DFT results

DFT-r2SCAN predicts that Cs2Mg2CuAgSe4 in C2/m (remark: doubtful: the cell and its end members may not have kept one structure) has an enthalpy of mixing ΔH$_{mix}$ from the Cmme end members CsMgCuSe$_2$ and CsMgAgSe$_2$ of -1.216 meV atom⁻¹.